Calculated properties

## Zn$_2$HgCdSe$_4$ (P-42m)
PBEsol+D3(BJ) results
E$_{form}$: -0.45 eV/atom

## Pd$_2$IrMg$_6$ (P-3m1)
LAK results
E$_{form}$: -0.40 eV/atom

## Pt$_3$Ca$_2$Si (R-3m)
SG4 results
E$_{form}$: -0.97 eV/atom

## Os$_3$V$_2$ (I4/mmm)
PET-OMat-S (machine-learned potential) results
E$_{form}$: -0.10 eV/atom

## ZrHf$_3$N$_4$ (Pmm2)
r²SCAN results
E$_{form}$: -1.87 eV/atom

## RuTaSb (F-43m)
RPA@r²SCAN results
E$_{form}$: -0.44 eV/atom

## BiInSe$_4$ (P2/c)
MACE-MPA-0 (machine-learned potential) results
E$_{form}$: -0.27 eV/atom

## Al$_8$PAs$_6$Sb (R3m)
PET-OMat-S (machine-learned potential) results
E$_{form}$: -0.43 eV/atom